Computed values

## HfWRe2N6 (C222_1, no. 20), (023) face
r²SCAN results
remark: may be polar
surface formation energy: 2.4 J/m2

## cobalt oxyhydroxide (CoO(OH)) (R3m, no. 160)
GW (G0W0 from r2SCAN) results
calculated electronic band gap: 2.7 eV

## GeSi7C8 (P3m1), (21-30) surface
r²SCAN results
surface formation energy: 2.7 J/m2

## monoclinic sodium antimony disulfide
DD-RSH-CAM with spin-orbit coupling results
calculated excess of the smallest direct bandgap over the fundamental bandgap at the DD-RSH-CAM level: 0.00 eV

## Ra2LuTaO6 (P-3m1)
PBE0 results
remark: without LO-TO splitting
highest-frequency Γ mode without LO–TO splitting: 845 cm^-1

## K2LiVO4 (Cmc2_1, no. 36)
r²SCAN results
total magnetic moment per atom: 0.0 μB per atom

## Cs2LiRh2ZnAs2Se2 (P-4m2, no. 115)
r²SCAN results
total magnetic moment per atom: 0.0 μB per atom

## TlPb6BiNiSi6O21 (R3c), temperature: 300, mass of: Tl, mass: 39.0
Boltzmann equation in r2SCAN, with Tl's mass set to 39 results
remark: without scattering by spins
b-direction κph at 300 K from the Peierls–Boltzmann equation at the r²SCAN level, with one element assigned a different atomic mass: 0.60 W/(m K)
c-axis lattice thermal conductivity at 300 K from the Boltzmann transport equation in r2SCAN with the atomic mass of one element altered: 0.91 W/(m K)

## Mn5Sc2S8 (I4/mmm, no. 139)
HSE06 results
calculated direct gap Eg^dir: 0.94 eV

## B3N2 (I-43d)
HSE06 results
cell volume per atom: 9 Å³ per atom

## nickel tungstate (NiWO4) (P2/c, no. 13), gap: HSE06, wavelength: 193, period: 100, width: 30, height: 150
an index that was given by hand results
remark: with an index that was given by hand
polarization extinction ratio (PER) of the wire grid at 193 nm: 47.3 dB
transmittance of the wire-grid polariser at a wavelength of 193 nm: 28 %
film n at 193 nm: 2.23
film extinction coefficient at 193 nm: 1.12

## Ta2Zn3Al14Si (P4/mmm, no. 123)
r²SCAN results
cell volume per atom: 16 Å³ per atom

## Cu13Mg6Co3RhSb3O26 (R3, no. 146)
r2SCAN+U results
cell volume per atom: 11 Å³ per atom

## RhSnSbO6 (P4_2nm, no. 102), temperature: 300
r²SCAN results
r2SCAN BTE lattice thermal conductivity along c at 300 K: 43.56 W/(m K)

## Tl2TiSi3O9 (P6_3/m, no. 176), temperature: 300
Boltzmann equation in PET-MAD, on a structure that the potential relaxed and DFT didn't results
fractional contribution of the wave-like channel to κph at T = 300 K from the BTE using a machine-learning potential (MLP): 40.59 %
four-phonon scattering rate normalized to the total rate for heat-carrying phonons at 300 K (BTE with MLP force constants): 15.8 %
MLIP-BTE mean free path Λ50 at 50% thermal conductivity accumulation at 300 K: 1.5 nm
BTE-calculated a-axis lattice thermal conductivity κL at T = 300 K using a machine learning potential (MLP): 1.13 W/(m K)
lattice thermal conductivity κb at 300 K from BTE calculations with an ML potential: 1.13 W/(m K)
c-axis κ_lat at 300 K from Boltzmann transport with a machine-learned force field: 1.69 W/(m K)

## TiO2-II (Pbcn)
HSE06, on the structure from r2SCANh results
HSE06 electronic dielectric constant: 5.91
experiment: TiO2 (rutile, P42/mnm): electronic permittivity = 7.33 (low temperature)

## stannite CuZn2GaSe4 (I-42m, no. 121)
AMSET without the carriers' screening of phonons (r2SCAN's bands fitted to HSE06's, with spin-orbit coupling) results
μh (AMSET, 600 K): 19 cm2/V·s
AMSET-calculated p-type power factor maximized over carrier concentration at 600 K: 16.4 μW/(cm K²)
AMSET thermopower at 600 K for 10¹⁹ cm⁻³ hole doping: 418 μV K⁻¹
peak p-type ZT at 600 K with an assumed lattice thermal conductivity: 0.57
second-best-axis μp at 600 K computed with AMSET: 18 cm2/V·s
polar optical phonon scattering rate of holes in the pure crystal at 600 K: 111.5 per ps

## Pr2CoTiO6 (P21/c)
harmonic phonons (r2SCAN+U, with PBEsol+U's Born charges) results
lowest q = 0 optical phonon wavenumber at the r2SCAN+U level (negative for an unstable mode): 88 cm^-1
⟨ωph⟩ (r2SCAN+U): 321 cm^-1
zero-point energy (r2SCAN+U): 59.7 meV atom⁻¹
r2SCAN+U wavenumber of the highest phonon mode: 697 cm^-1

## NaAgZn4Sc2O8 (P-3m1)
HSE06 results
calculated electronic band gap: 2.6 eV

## ErMgHg2 (Fm-3m), (110) surface
r²SCAN results
workfunction: 3.9 eV

## MgTiNi2Bi2 (R3m, no. 160)
r²SCAN results
crystal density: 8.83 g/cc
crystal binding energy relative to isolated atoms: 3.68 eV atom⁻¹

## SmLu3Al2O9 (P2_1/c, no. 14)
r²SCAN results
crystal density: 7.28 g/cc
ΔE vs. competing phases: 42 meV atom⁻¹

## Zn2GaO2N (P3m1), temperature: 300
Boltzmann equation in PET-MAD, on a structure that the potential relaxed and DFT didn't results
average κL at 300 K (MLIP, BTE): 40.77 W/(m K)
lattice contribution to the thermal conductivity at 300 K, maximum over all directions (Boltzmann transport, machine-learnt potential): 45.60 W/(m K)
κL along the lowest-κ direction at 300 K (MLIP, BTE): 31.12 W/(m K)
MLIP-based Boltzmann-transport lattice thermal conductivity anisotropy (highest/lowest direction) at 300 K: 1.47
average lattice thermal conductivity without isotope scattering at 300 K from the Boltzmann transport equation with a machine-learned interatomic potential: 44.52 W/(m K)
phonon ⟨Γ/ω⟩ at 300 K (MLIP, BTE): 0.73 %

## ThVO4Br (Cmcm, no. 63)
r2SCAN+rVV10 results
cell volume per atom: 18 Å³ per atom

## Tb4Ti3O12 (P-1)
r²SCAN results
heat of formation: -3.7 eV atom⁻¹

## WRe3C2 (P-6m2, no. 187)
r2SCAN, from the Fermi surface results
average Drude plasma frequency: 3.99 eV

## 4H-AlN (P63mc), temperature: 300, grain: 20
r²SCAN results
phonon thermal conductivity κph in the direction where it is highest, from the Boltzmann equation with r2SCAN at 300 K: 256.88 W/(m K)
r2SCAN-BTE orientationally averaged lattice thermal conductivity at 300 K in the isotopically pure limit: 240.72 W/(m K)
four-phonon scattering fraction for heat-carrying modes at 300 K from the Boltzmann transport equation with r2SCAN: 1.8 %
phonon MFP at 50% of cumulative κL at 300 K from the Boltzmann transport equation with r2SCAN: 183.0 nm
a-axis lattice thermal conductivity at 300 K (r2SCAN, phonon BTE): 256.88 W/(m K)
lattice thermal conductivity along the b axis at 300 K (BTE, r2SCAN): 256.88 W/(m K)
experiment: AlN (wurtzite, P63mc): thermal conductivity = 260 W/(m K)

## KSnBi (R3m, no. 160)
r²SCAN results
cell volume per atom: 39 Å³ per atom

## Rb2Te2 (Pbam, no. 55)
r2SCAN+rVV10 with independent particles and HSE06's gap, where absorption reaches 1 per μm results
remark: by direct transitions alone, 0.57 eV above the indirect gap
photon energy at which the absorption coefficient reaches 1 μm⁻¹: 1.74 eV

## TiTaNb2C2N2 (R-3m, no. 166)
r²SCAN results
cell volume per atom: 11 Å³ per atom

## Au6SnGe3Si6P12 (R3m), (10-10) surface
r²SCAN results
remark: may be polar
surface formation energy: 0.8 J/m2

## Si6P (Pnma)
r²SCAN results
crystal density: 2.43 g/cc
ΔE vs. competing phases: 97 meV atom⁻¹
crystal binding energy relative to isolated atoms: 4.44 eV atom⁻¹
density of states at the Fermi level: 0.26 per eV per atom